Simulation summary

r2SCAN predicts that wurtzite AlN with Mg on 16.7% of the cation sites and Ta on 8.33% of the cation sites ((0001) film at -1% biaxial strain, one quasi-random Al36Mg8Ta4N48 cell) (remark: not checked against measurements) has an a lattice parameter of 3.152 angstrom and a lattice parameter c of 5.070 angstrom.
HSE06 gives wz-AlN:Zn,Ta with 8.33% Zn and 4.17% Ta as percentages of all cation sites (no applied stress, one SQS realization with cell contents Al42Zn4Ta2N48) (remark: not checked against measurements) an a lattice parameter of 3.134 angstrom and a lattice parameter c of 5.006 angstrom.